compound, symmetry, system, method, result
Y2PdAg intermetallic, #123, "V_{Y}^×, 32-atom cell", r2SCAN+SOC, density of states within about 0.4 eV of the Fermi level 0.676 states/eV per atom
yttrium platinum aluminum germanide Y3PtAl3Ge2, #189, "(10-10) facet, 18.0 Å film", DFT-r2SCAN, density of states within about 0.2 eV of the Fermi level 0.336 states/eV per atom
chromium gallium carbide Cr3GaC, #63, "N_{i}^×, 30-atom cell", DFT-PBEsol, largest shift of a host atom 0.149 Å
gold copper gallium telluride AuCu2GaTe4, #121, "Au_{i}^×, 32-atom cell", DFT-r2SCAN, largest shift of a host atom 2.427 Å